First-principles data

1. Ag2CO3 (space group P21/m), at 12 GPa: PBEsol bulk modulus 143 GPa
2. ZrTiSi (space group #129): PET-MAD-S 1.6 (machine-learned potential) bulk modulus 112 GPa
3. Al3As2Sb (space group #119): PET-OMAD-S (machine-learned potential) bulk modulus 60 GPa
4. HfAuLi2 (space group F-43m): HSE06 bulk modulus 81 GPa
5. Ti4RuAlN2 (space group #187): PBEsol bulk modulus 199 GPa
6. Ga2Te4S (space group #12): rVV10 bulk modulus 24 GPa
7. Zr6Zn4InSn (space group #139): PBEsol bulk modulus 110 GPa
8. CoPdSi4 (space group R-3m): PET-OMat-S (machine-learned potential) bulk modulus 140 GPa
9. NiAu5 (space group Cmmm): EAM (force field) bulk modulus 167 GPa
10. BaNiBiO6 (space group P312): MACE-MPA-0 (machine-learned potential) bulk modulus 81 GPa
11. Pd5Al3 (space group #65): r2SCAN bulk modulus 177 GPa
12. BaNiZnAl2 (space group #107): r2SCAN bulk modulus 42 GPa
13. Rb2Na2HgAs2 (space group #166): PBEsol+SOC bulk modulus 16 GPa
14. LaRuCoB2 (space group #119): HSE06 bulk modulus 130 GPa
15. Ba3SrCl8 (space group Pm-3m): PET-MAD-S 1.6 (machine-learned potential) bulk modulus 34 GPa
16. Li2MgSnSe4 (space group #10): PET-OMAD-S+D3(BJ) (machine-learned potential) bulk modulus 49 GPa
17. ScAuO2 (space group #166): PET-OMAD-S (machine-learned potential) bulk modulus 148 GPa
18. Mg2YSbO6 (space group R-3): PBEsol bulk modulus 141 GPa
19. TiNbCu3Al (space group #38): PBEsol bulk modulus 156 GPa
20. NaSnGaF6 (space group P3): rVV10 bulk modulus 28 GPa
21. La4GeP (space group P4/mmm): PET-MAD-S 1.6 (machine-learned potential) bulk modulus 55 GPa
22. BaMnSn (space group #129): PET-OMat-S (machine-learned potential) bulk modulus 30 GPa
23. ZrPtNi4 (space group F-43m): EAM (force field) bulk modulus 190 GPa
24. ordered AlP0.2Sb0.8 (space group #160): PET-OMAD-S+D3(BJ) (machine-learned potential) bulk modulus 59 GPa